DFT results

We ran r²SCAN-D4//ωB97X-D3(BJ) on H⁻ formation from gaseous AlH2(OSiH3) by electron-induced ion-pair dissociation, leaving AlH(OSiH3)⁺ (remark: not checked against measurements) and found that its thermochemical threshold energy at 0 K is 9.89 eV.
When zb-Al0.75Sc0.25N:Lu with Lu on 2.08% of cation sites (stress-free, one quasi-random Al35Sc12LuN48 cell) is calculated with r²SCAN+rVV10 (remark: not checked against measurements), the energy relative to the wurtzite phase is 106.4 meV per formula unit.